ZnInGaO4 [R3m], Ir on Zn's site, ordered model, charge +3, no free-carrier scattering, 1e20 defects/cm³; PBEsol (partly with r²SCAN force constants) + T-matrix and Boltzmann transport (remark: the same calculation in r2SCAN missed its lab check on dopants that give free carriers; the defect's scattering is probably a little low; the real, disordered material conducts heat much less well); average phonon-defect scattering rate at 0.5 THz due to force-constant changes only 0.045 ns⁻¹; average phonon-defect scattering rate at 1 THz due to force-constant changes only 1.0 ns⁻¹; average phonon-defect scattering rate at 1.5 THz due to force-constant changes only 8.3 ns⁻¹; average phonon-defect scattering rate at 2 THz due to force-constant changes only 56 ns⁻¹; average phonon-defect scattering rate at 3 THz due to force-constant changes only 100 ns⁻¹; average phonon-defect scattering rate at 4 THz due to force-constant changes only 110 ns⁻¹
SiH$_{2}$I$_{2}$ adsorbed on the Si-terminated Mo$_{3}$Si(110) surface pre-covered by 7.4 Br nm⁻², lateral cell area: 1.35 nm²; optB88-vdW//rev-vdW-DF2 (remark: the same calculation in rev-vdW-DF2 missed its lab check on clean surfaces; an adsorbed state may be short-lived; it may split as it lands; it binds differently on the clean surface); change in E$_{ads}$ with respect to the pristine surface (positive = less strongly bound) 1.20 eV
substrate-free Hf$_{0.5}$Zr$_{0.5}$O$_{2}$ film with a thickness of 6 cation layers, cut parallel to the (001) plane of the polar Pca21 crystal, polar axis c, Hf and Zr in alternate planes, 1×2 cell, with 2 × (OH⁻ added on the positive face and H⁺ added on the negative face), doped with 1 Y for Hf and 1 interstitial H per 53 Å² cell, dopants in the outermost cation layer at the polarization's negative face; r²SCAN+rVV10 (remark: not checked against measurements); average change in bond vectors upon doping, cation layer 1 counted from the polarization-positive face 0.00 Å; average change in bond vectors upon doping, cation layer 2 counted from the polarization-positive face 0.00 Å; average change in bond vectors upon doping, cation layer 3 counted from the polarization-positive face 0.02 Å; average change in bond vectors upon doping, cation layer 4 counted from the polarization-positive face 0.04 Å; average change in bond vectors upon doping, cation layer 5 counted from the polarization-positive face 0.16 Å; average change in bond vectors upon doping, cation layer 6 counted from the polarization-positive face 0.24 Å
rutile GeO2 [P42/mnm], Mn on Ge's site, with the pure elements as reservoirs; HSE06 (remark: a hybrid suits this metal reservoir poorly; not checked against measurements); defect formation energy E^f for a mid-gap Fermi level -0.32 eV; ground-state defect charge for E$_{F}$ − E$_{V}$ = E$_{g}$/2 0.00 e; defect formation energy at the valence band maximum (q = 0) -0.32 eV; defect formation energy at the valence band maximum (q = -1) 2.15 eV
bare Al(111) surface, ordered monolayer of the carboxylic acid C19H38O2 (R-COOH → RCOO* + ½ H2, R = octadecyl), packing density 4.15 molecules/nm², 2 per supercell; optB88-vdW on rev-vdW-DF2 geometries (remark: this kind of calculation missed its lab check; such changes were mostly too negative; noisy by about 0.05 eV; a thicker slab binds a little more weakly); work function shift ΔΦ on coating -1.53 eV
ZnTe [F-43m, no. 216], platinum interstitial defect (Pt$_\text{i}$), μ$_{i}$ = μ$_{i}$(pure element) for every species; HSE06 (remark: a lower state may be missing; a hybrid suits this metal reservoir poorly; not checked against measurements); defect formation energy E^f for a mid-gap Fermi level 1.24 eV; ground-state defect charge for E$_{F}$ − E$_{V}$ = E$_{g}$/2 0.00 e; defect formation energy at the valence band maximum (q = +1) 1.03 eV; defect formation energy at the valence band maximum (q = 0) 1.24 eV
amorphous oxide with a metal composition of In:Ga:Zn = 1:2:1, In atom (bonded to 5 O and 1 H; to 6 O without the defect; 1.98 Å from the defect) at an O vacancy holding one H (charge -1; as H on metal; the missing O was bonded to 2 In, 1 Ga and 1 Zn; nearest metals Zn at 1.9 Å, In at 2.3 Å, In at 2.3 Å, Ga at 2.5 Å and In at 3.4 Å); LAK on r²SCAN geometries (remark: such values missed their lab check, which had only other elements; a learned potential made the glass; it may ionize in a larger cell; metals trap two of the electrons, and in HSE06 such forms are almost never as stable as charge +1); nuclear quadrupole interaction constant C_Q(¹¹⁵In) 211 MHz
TaN [P-62m, no. 189], cadmium interstitial defect (Cd$_\text{i}$); optB86b-vdW on r²SCAN geometries (remark: not checked against measurements; may not be converged with the cell's size; it pushes an atom of N off its site); Cd defect formation energy (reference: elemental bulk Cd) 11.13 eV
the aqueous oxidation of the Si-Si bond of Si(OH)3-SiH2F (a cluster model of silicon) by peracetic acid, 3 further explicit waters, etchant at 1 mol/L, multistep oxidation; LC-ωPBE-D3(BJ)/SMD//B3LYP-D4 (remark: this method missed its lab check); G(reactant complex) − G(separated reactants) at 25 °C 17.9 kJ/mol; relative Gibbs energy of the intermediate (bond unbroken, 25 °C, separated reactants = 0) 30.7 kJ/mol; G$_{rel}$ of TS2 (Si–O formation, Si–Si and O–O scission, 25 °C, zero at isolated reactants) 71.9 kJ/mol; relative Gibbs energy of the post-reaction complex (25 °C, separated reactants as zero) -555.5 kJ/mol
antipolar orthorhombic (Pbca) HfO2 with Ce on 12.5% of the cation sites, clamped to the polar phase's (001) plane at 0% biaxial strain, in its own lowest orientation, one quasi-random Hf28Ce4O64 cell; HSE06 on r²SCAN+rVV10 geometries (remark: not checked against measurements); energy referenced to the polar Pca21 film -3.4 meV per formula unit
clean AlAs(110), neutral B atom on Al's site, 1.36 nm² cell; rev-vdW-DF2//r²SCAN+rVV10 (remark: r2SCAN+rVV10 missed its lab check); ΔE$_{seg}$(L6→L1, the top layer), negative for favourable segregation -0.25 eV; segregation energy from the sixth atomic layer to the second atomic layer, negative if favourable -0.05 eV; segregation energy, 6th atomic layer → 3rd atomic layer (negative = favourable) -0.06 eV; E$_{seg}$(6→4), negative = favourable -0.03 eV
orthorhombic Hf0.5Zr0.5O2(100) on amorphous SiO2, Zr atom (bonded to 7 O at 1.99 to 2.70 Å; 6.2 Å from the defect's centre; 1.3 Å into the orthorhombic Hf0.5Zr0.5O2 from the interface) at interstitial H (charge +1; 2.1 Å into the amorphous SiO2 from the interface) in a stack; PBEsol ΔSCF on HSE06 geometries (remark: atoms' shifts narrowly missed their lab check; one small model of the interface; the alloy is an ordered stand-in); Zr 3d core-level shift vs. the average line in pristine orthorhombic Hf$_{0.5}$Zr$_{0.5}$O$_{2}$ 0.40 eV; initial-state term of the Zr 3d binding-energy shift relative to the average line in the orthorhombic Hf$_{0.5}$Zr$_{0.5}$O$_{2}$ without the defect 0.25 eV; Zr 3d ΔBE, final-state part (ref. mean line inside defect-free o-Hf$_{0.5}$Zr$_{0.5}$O$_{2}$) 0.15 eV
GaN, layered hexagonal, buckling suppressed by constraint, cation-site dopants Mg (16.7%) and Hf (16.7%), film constrained in plane to the (0001) net of the wurtzite phase, equibiaxial strain -2%, alloy modeled by one Ga$_{32}$Mg$_{8}$Hf$_{8}$N$_{48}$ SQS; PBEsol (remark: not checked against measurements); a-axis lattice constant 3.217 Å; unit-cell edge c 5.115 Å
gaseous CaBr2, name: calcium dibromide; binary-encounter-Bethe (BEB) theory on G0W0 levels//ωB97X-D3(BJ) (remark: not checked against measurements); 12 eV total electron ionisation (EI) cross-section 1.37 Å²; 15 eV total electron ionisation (EI) cross-section 4.11 Å²; 20 eV total electron ionisation (EI) cross-section 7.42 Å²; 30 eV total electron ionisation (EI) cross-section 11.0 Å²; 50 eV total electron ionisation (EI) cross-section 12.8 Å²; 70 eV total electron ionisation (EI) cross-section 12.5 Å²
wurtzite AlN [P63mc], Ir on Al's site, charge -1, 3 unpaired electrons, no free-carrier scattering, 1e20 defects/cm³; HSE06 (partly with r²SCAN force constants) + T-matrix and Boltzmann transport (remark: the same calculation in r2SCAN missed its lab check on dopants that give free carriers; the defect's scattering is probably a little low; leaves out scattering by the defect's spin or reorientation); κ$_{lat}$ perpendicular to c at room temperature 111 W/m-K; κ$_{ph}$(300 K) along c 121 W/m-K
B4 ZnO, sulfur-vacancy pair (SO–VO), spin-polarized, total moment 0 μB at charge state +2 and 1 μB at charge state +1, not the lowest-energy structure but a metastable one at charge state +1; HISS (remark: one charge is never the lowest (negative U); such barriers missed their lab check, and real ones can be far lower); classical activation energy for hole capture at charge +1, from the CC diagram 0.32 eV
α-cristobalite SiO$_{2}$(101) with a single-silanol density of 4.9 nm⁻², reaction O-SiH3* + H2Se → O-SiH2(SeH)* + H2 (co-reactant's ligand exchange; following O-H* + SiH3(NiPr2) → O-SiH3* + HNiPr2; the grafted Si is bonded to one O of the surface), lateral cell size 1.63 nm²; transition-state theory on HSE06-D3(BJ)//r²SCAN+rVV10 with a ωB97M-V cluster correction (remark: r2SCAN+rVV10 missed its lab check on barriers); log_10 k(300 °C) for barrier crossing by the adsorbed reactant (k in s⁻¹) -6.0; log_10 k(400 °C) for barrier crossing by the adsorbed reactant (k in s⁻¹) -3.6
α-Al$_{2}$O$_{3}$ [R-3c, no. 167], nitrogen-zinc pair (NO–ZnAl), most favourable atomic arrangement for each defect charge; HSE06 (remark: not checked against measurements); acceptor ionization energy (0/−) 2.04 eV; pressure coefficient of the (0/-1) transition level relative to the valence band maximum 0 meV/GPa; linear pressure coefficient of E$_{CBM}$ − ε(0/-1) 51 meV/GPa
Br-modified H-Si(111) (originally one H on each top Si, 2.6 Br/nm² in place of H), recoil ejection of SiBr from the surface, recoil: 18.73 eV to whole SiBr, direction: outward normal, Si-Si bonds to surface: 3, depth of group's Si below highest atom: 2.25 Å, cell: 1.15 nm², temperature: 0 K, one trajectory; r²SCAN molecular dynamics; magnetic moment summed over the atomic spheres of the SiBr at 73.88 fs 0.18 Bohr magnetons; magnetic moment summed over the atomic spheres of the SiBr at 86.32 fs 0.18 Bohr magnetons; magnetic moment summed over the atomic spheres of the SiBr at 99.38 fs 0.14 Bohr magnetons
HfC [Fm-3m], Ti migration by the vacancy mechanism, on Hf's site, paired with a vacancy of Hf; RPBE on r²SCAN geometries (remark: not checked against measurements; a lower path may be missing; activation energies built on it missed their lab check); migration barrier in all three dimensions 5.34 eV; E$_{saddle}$,max (solute hops) − E$_{min}$ (solute–vacancy pair) 5.34 eV
BiSbTe$_{3}$ [P2/m, no. 10], strontium-for-antimony substitution (SrSb), ordered alloy; HSE06 (remark: this method missed its lab check); maximum stable charge state 0.00 e; lowest charge state that is stable -1 e
the reaction (EtCp)* → cyclo[C(CHCH3)CHCHCHCH]* + H* on Al-terminated NiAl(100); RPBE//rev-vdW-DF2; transition-state energy relative to the adsorbed reactant 0.93 eV
clean Mo(110) surface, C atom (bonded to 3 H and C; one of 3 alike) of intact adsorbed (2,4-dimethylpentadienyl)(ethylcyclopentadienyl)ruthenium, adsorbed at a surface density of 0.89 × 10¹⁴ per cm²; PBEsol ΔSCF on r²SCAN+rVV10 geometries (remark: not checked against measurements; partly dissociated, with a bond stretched by over 18%; the hole is probably overscreened in this small cell; a charge-transfer final state, so the main line may lie higher); core-level C 1s binding-energy shift (relative to C bonded to 3 H and C in gaseous Ru(EtCp)(dmpd), C-C 1.50 Å, after adding the adsorbate-free surface's work function) 0.04 eV
La$_{2}$O$_{3}$(0001) (hexagonal, hydroxylated, 10.0 OH/nm²), C atom (bonded to H and 2 C) of intact adsorbed hexafluoroacetylacetone (enol), adsorbed at a surface density of 0.83 × 10¹⁴ per cm²; r²SCAN ΔSCF on r²SCAN+rVV10 geometries (remark: its lab check passed, but had no case like this; one of several forms of this termination; the surface is metastable, as it has a lower form; a bond of the surface opens; a little less sure, as it converged slowly); binding energy E$_{b}$ of the carbon 1s level with respect to the vacuum level of the surface without adsorbates (calibrated to one measured line) 287.82 eV